Computed values

HSE06 run on wurtzite AlN (P63mc), B on Al's site next to O on N's site, charge 0, spin 1/2, about Cs symmetry, nucleus: Al with 4 N at 1.87 to 1.90 Å, 4.82 Å from the atom with the most spin, mean of 2 alike finished: quadrupole coupling eQVzz/h of ²⁷Al = 2.26 MHz, field-gradient asymmetry η = 0.54, net spin on the atom (in its Voronoi cell) = 0.005 electrons, net s spin on the atom (in its PAW sphere) = 0.002 electrons, net p spin on the atom (in its PAW sphere) = 0.002 electrons